gaseous Ti(tBu)4 by PBE0-D3(BJ) -> Ti-C distance (centre to ligand) 2.129 Å, intrinsic atomic orbital charge on the central Ti 1.33 e, Bader charge on the central Ti 1.86 e
gaseous TiEtCl3, name: trichloro(ethyl)titanium by ωB97X-D3(BJ) -> Ti-C distance (center to ligand) 2.012 Å, Ti-Cl distance (center to ligand) 2.182 Å, C-Ti-Cl angle 104 degrees, smallest Cl-Ti-Cl angle 114 degrees, largest Cl-Ti-Cl angle 115 degrees
pre-reaction complex of the gas-phase ligand exchange Ti(CH3)Cl3 + BH3 → TiHCl3 + BH2CH3, singlet spin state by ωB97X-D3(BJ) -> Ti-C distance (bond that the reaction breaks) 2.04 Å, Ti-C Mayer bond order (bond that the reaction breaks) 1.20, B-H distance (bond that the reaction breaks) 1.24 Å, B-H Mayer bond order (bond that the reaction breaks) 0.72, Ti-H distance (bond that the reaction forms) 2.01 Å, Ti-H Mayer bond order (bond that the reaction forms) 0.24
gaseous TiCpBr⁻, quartet, anion of: bromo(cyclopentadienyl)titanium by ωB97X-D3(BJ) (remark: a ground state's spin is unsure) -> Ti-C distance (center to ligand) 2.347 Å, Ti-Br distance 2.531 Å, Br-Ti-Cp angle 180 degrees
the product complex of the gas-phase silylation TiCpCl3 + SiH4 → Ti(SiH3)Cl3 + CpH, singlet by ωB97X-D3(BJ) -> Ti-C distance (bond that the reaction breaks) 2.84 Å, Ti-C Mayer bond order (bond that the reaction breaks) 0.28, H-Si distance (bond that the reaction breaks) 5.79 Å, H-Si Mayer bond order (bond that the reaction breaks) 0.00, Ti-Si distance (bond that the reaction forms) 2.50 Å, Ti-Si Mayer bond order (bond that the reaction forms) 0.97
gaseous TiEtCl, name: chloro(ethyl)titanium by ωB97X-D3(BJ) -> Ti-C distance (center to ligand) 2.099 Å, Ti-Cl distance 2.265 Å, C-Ti-Cl angle 141 degrees
gaseous Ti(iPr)Cl3 by PBE0-D3(BJ) -> Ti-C distance (centre to ligand) 2.029 Å, Ti-Cl distance (centre to ligand) 2.188 Å, intrinsic atomic orbital charge on the central Ti 1.23 e, Bader charge on the central Ti 1.98 e
the product complex of the gas-phase ligand exchange Ti(CH3)Cl3 + AlH3 → TiHCl3 + AlH2(CH3), singlet by ωB97X-D3(BJ) -> Ti-C distance (bond that the reaction breaks) 4.05 Å, Ti-C Mayer bond order (bond that the reaction breaks) 0.00, Al-H distance (bond that the reaction breaks) 3.37 Å, Al-H Mayer bond order (bond that the reaction breaks) 0.00, Ti-H distance (bond that the reaction forms) 1.64 Å, Ti-H Mayer bond order (bond that the reaction forms) 0.93
gaseous TiMe4, name: tetramethyltitanium by ωB97X-D3(BJ) -> Ti-C distance (center to ligand) 2.060 Å, smallest C-Ti-C angle 109 degrees, largest C-Ti-C angle 110 degrees